Calculated properties

BEEF-vdW gives CmCl3(10-10) surface (space group P63/m, No. 176) (6.4 Å thick film) a largest spin moment on one atom of 6.690 μB. DFT (r2SCAN) gives a Se substitutional on O (Se_O) (site 1 of 2) in Rh2O3(II)-type Fe2O3 (on 1 of 24 sublattice sites) a largest spin moment on one atom of 4.047 μB. OFR2 gives VNbO4 (space group Pmma, No. 51) a largest spin moment on one atom of 1.621 μB. DFT (r2SCAN) predicts that MnNiCl6 (space group P-31m, No. 162) has a largest spin moment on one atom of 2.945 μB.